First-principles data

O vacancy close to the interface between SiO2 and 4H-SiC(1-100), layer: amorphous SiO2, distance from interface 2: 0.3 Å, bonded atoms: 2 Si by DFT-HSE06 (remark: one site in one model) → M_tot (spin) for charge state +2 0.00 μB, d_min(Si–Si) across the vacancy, q = +2 4.11 Å